gaseous NiMe⁺, triplet, cation of: methylnickel / ωB97X-D3(BJ) / Hirshfeld charge on the Ni atom 0.85 e / Hirshfeld charge on the methyl ligand 0.15 e / Hirshfeld spin population on the Ni atom 1.73 / Hirshfeld spin population on the methyl ligand 0.27
the reaction HCN* → CN* + H* on Al-terminated RuAl(100) / rev-vdW-DF2 (remark: the saddle has no imaginary mode on a rigid slab) / C-H distance in the transition state (breaking bond) 2.52 Å / net Bader charge on the adsorbate in the transition state -2.46 e / zero-point correction to the forward barrier -0.16 eV
Ti at the (11-24)[1-100] symmetric tilt grain boundary in hcp Ru, substituting on the most compressed Ru site, one solute atom per 0.65 nm² / DFT (r2SCAN) (remark: this method missed its lab check) / segregation energy from a substitutional site in bulk Ru (negative if bound) -0.11 eV
isolated slab of 8 cation layers cleaved from bulk α-Al2O3 (corundum, R-3c) along the (01-12) plane, indexed on a 4.8 × 4.8 × 13.0 Å cell, with 1 HCl taken up on each face per 24 Å² cell / LDA on r2SCAN+rVV10 geometries (remark: not checked against measurements) / surface energy (mean of both faces, relative to the crystal and free HCl at 0 K) 0.64 J/m² / energy relative to the bulk α (corundum, R-3c) phase and free HCl at 0 K 120.5 meV per cation / energy change from the bare film (per HCl taken up, negative if favorable) -2.122 eV
C substituting for one Si atom in the outermost atomic layer of Si-terminated CoSi2(111) / RPBE on rescaled rev-vdW-DF2 geometries (remark: the same calculation in rev-vdW-DF2 missed its lab check on pure metals; the thin clean slab is slightly more stable with its upper planes slid) / substitution energy (C taken from gaseous CH4 minus 2 H2, Si returned to solid Si) 3.86 eV
Al(Me-amd)Cl2 adsorbed on Al/Rh-terminated RhAl(110), Me-amd: N,N'-dimethylacetamidinate / rev-vdW-DF2 / longest C-N bond length within the adsorbate 1.48 Å / C-C bond length within the adsorbate 1.50 Å / longest Al-Cl bond length within the adsorbate 2.29 Å
(Zn, Zr)-codoped w-AlN with Zn on 8.33% and Zr on 8.33% of cation sites, stress-free, one quasi-random Al40Zn4Zr4N48 cell / r2SCAN+rVV10 / volume per cation site 21.74 Å³ / c/a ratio 1.584 / mean internal parameter u 0.3852
Ti in place of one Si atom in the top plane of the Mo/Si-terminated tetragonal MoSi2(110) surface / rev-vdW-DF2 / height of Ti above the clean surface's top atoms 0.08 Å / displacement of Ti from the lattice site 0.10 Å / distance from Ti to the nearest Si 2.58 Å / distance from Ti to the nearest Mo 2.67 Å / Bader charge of Ti 1.11 e / largest displacement of a host atom 0.10 Å
HfSiO4 (space group I41/amd), P on Si's site next to interstitial H, charge -2, C1 symmetry / RPBE at r2SCAN's lattice (remark: the structure may be metastable in r2SCAN) / bond length H-Si (the shortest at the defect) 1.567 Å / mean distance from P to 3 O neighbours (for the defect's P) 1.593 Å
AlN(10-10) surface carrying 4.3 adsorbed chlorine atoms per nm², with no adsorbates beforehand, 0.93 nm² cell / HSE06//r2SCAN+rVV10 (remark: a rebuilt layer, which a real surface needn't reach) / highest occupied level of the slab's upper half (relative to vacuum) -7.04 eV / lowest unoccupied level of the slab's upper half (relative to vacuum) -3.82 eV
low quartz (silica), Si-site Al (Al_Si), charge 0, spin 1/2, about C1 symmetry, nucleus: O with 1 Si at 1.60 Å and 1 Al at 1.71 Å, 2.67 Å from the atom with the most spin / hybrid DFT (HSE06) (remark: HSE06, which gave the structure, may spread the hole too far; the sign means little, as η is near 1) / quadrupole coupling eQVzz/h of ¹⁷O -3.18 MHz / field-gradient asymmetry η 0.98
gas-phase proton-transfer reaction NbI5 + N2H4 → Nb(NH2NH)I4 + HI / r2SCAN-D4//ωB97X-D3(BJ) (remark: the same calculation in ωB97M-V missed its lab check on activation energies) / transition-state enthalpy at 298 K (relative to the separated reactants, singlet path, step 2 of 2) -60.6 kJ/mol
gas-phase dissociation IrCp(CO)(OH2) → IrCp(CO) + H2O / B2GP-PLYP-D3(BJ)//ωB97X-D3(BJ) (remark: not checked against measurements; a ground state's spin is unsure) / bond dissociation energy at 0 K 0.99 eV
neutral As atom interacting with a neutral Tc atom in vacuum, lowest electronic state found, relative to the separate atoms / scalar-relativistic Hartree-Fock (remark: not checked against measurements) / interaction energy (1.3 Å apart) 46.84 eV / interaction energy (1.4 Å apart) 30.38 eV / interaction energy (1.5 Å apart) 19.75 eV / interaction energy (1.6 Å apart) 12.70 eV / interaction energy (1.8 Å apart) 5.133 eV / interaction energy (2 Å apart) 1.778 eV
tungsten (space group Im-3m), substrate-free layer, 0.9 nm thick, parallel to the (110) plane, 4 atomic layers, 300 K, current along [1-1-1], by projection on atomic spheres / DFT (r2SCAN) / share of the ballistic conductance (layer 1 from the top) 32.9 % / share of the ballistic conductance (layer 2 from the top) 17.1 %
Mg at the Σ13 (510)[001] symmetric tilt grain boundary in fcc Cu, one solute atom per 0.98 nm² / DFT (r2SCAN) (remark: only its sign was checked against measurements) / Rice-Wang change in the work of separation per solute atom (negative if embrittling) (solute at its most stable site on either fracture surface) 0.11 eV / change in the work of separation per area (solute at its most stable site on either fracture surface) 0.02 J/m²
amorphous HfO2 with 6.7 F/nm², etch step *HfF5 + HCl(g) → *HfF5-Cl + H (on 1 O) (HCl splitting its H-Cl bond), at a site where one Hf atom starts bonded to F at 1.89, F at 2.06, F at 2.09, F at 2.15, F at 2.16, O at 1.96 Å, 1.19 nm² cell / ωB97M-V//r2SCAN+rVV10 (remark: not checked against measurements; one patch of a glass that a learned potential made; one site of one small amorphous model; the surface is metastable, as it has a lower form) / adsorption energy before reaction (negative if bound) -0.35 eV / reaction energy (from the separated reactants to the product) -0.37 eV
amorphous SiO2 with one OH group to six Si (modelled as Si36O75H6), one CH4 molecule, at one cell's bottleneck, in a ring of 7 Si and 7 O atoms, centred 2.1 Å from the nearest atom of the undisturbed glass, closest contact H to O 2.04 Å, at the transition state / r2SCAN+rVV10 (remark: the glass is a bond-switching model; counted from a lower form of the glass; a lower path may be missing) / harmonic wavenumber of the guest with the glass held still (7th highest mode) 1360 cm-1 / harmonic wavenumber of the guest with the glass held still (8th highest mode) 1350 cm-1 / harmonic wavenumber of the guest with the glass held still (9th highest mode) 1340 cm-1 / harmonic wavenumber of the guest with the glass held still (10th highest mode) 600 cm-1 / harmonic wavenumber of the guest with the glass held still (11th highest mode) 440 cm-1 / harmonic wavenumber of the guest with the glass held still (12th highest mode) 370 cm-1
GeH(OH)2-GeH3 + HO2⁻ reaction (aqueous Ge-Ge oxidation, cluster model of Ge), 3 further explicit waters, etchant at 1 mol/L, multistep oxidation / r2SCAN-D4/SMD//B3LYP-D4 (remark: this method missed its lab check; the change with temperature is unreliable; ωB97M-V's barriers for Ge and SiGe are far above those from measured etch rates) / log10 of the Eyring rate per bond in s⁻¹ (80 °C, 1 mol/L of etchant) 6.2
antipolar o-Hf0.5Zr0.5O2 (Pbca) with 6.25% of cation sites occupied by Ca and 12.5% by Nb, stress-free, one quasi-random Hf13Zr13Nb4Ca2O64 cell / DFT (LDA) (remark: not checked against measurements) / energy relative to the polar Pca21 phase -14.9 meV per formula unit
clean (0001) surface of cobalt, reaction Ru(EtCp)2 → C14H17Ru* + H* (by C-H scission; Ru(EtCp)2 = bis(ethylcyclopentadienyl)ruthenium) at a full inhibitor layer of 3-hexyne (bound by hexyne → C6H9* + ½ H2; 3.4 per nm²), 1.47 nm² cell, gas at 10 Pa / transition-state theory on rev-vdW-DF2//r2SCAN+rVV10 (remark: not checked against measurements; a higher saddle may lie on the way; an unconfirmed saddle; assumes that the H is carried off; with estimated vibrations) / log10 of the net rate per site in s⁻¹, ignoring competing reactions (150 °C) -17.9 / log10 of the net rate per site in s⁻¹, ignoring competing reactions (250 °C) -14.7 / log10 of the net rate per site in s⁻¹, ignoring competing reactions (350 °C) -12.6
bixbyite In2O3 (space group Ia-3), interstitial H next to interstitial O, charge +1 / DFT (r2SCAN) / Bader charge of In (one atom 3.5 Å from the defect's centre) 1.94 e / Bader charge of O (one atom 3.6 Å from the defect's centre) -1.28 e / Bader charge of O (one atom 3.7 Å from the defect's centre) -1.27 e / Bader charge of In (one atom 3.9 Å from the defect's centre) 1.94 e
dissociation of an isolated TaClBr molecule into TaCl and Br⁻ upon capture of a free electron / ωB97M-V//ωB97X-D3(BJ) (remark: not checked against measurements; includes a large, rough spin-orbit shift; a ground state's spin is unsure) / thermochemical threshold energy at 0 K 0.93 eV
amorphous In-Ga-Zn-O (In:Ga:Zn = 4:2:3), O atom (bonded to 2 In and 1 Ga; 2.82 Å from the defect) at an O vacancy (charge 0; the missing O was bonded to 3 In; nearest metals In at 1.6 Å, In at 2.0 Å, In at 2.2 Å, Ga at 3.0 Å and Zn at 3.2 Å) / DFT (r2SCAN) (remark: such values missed their lab check; a learned potential made the glass) / quadrupole coupling C_Q of ¹⁷O 5.79 MHz / field-gradient asymmetry η 0.26